DFT results

Formula, Space group, Theory, Result
V8Ga (10-10) surface, R-3, r2SCAN, WF 4.59 eV
HoCu4Al8, I4/mmm, r2SCAN, bulk modulus B 115 GPa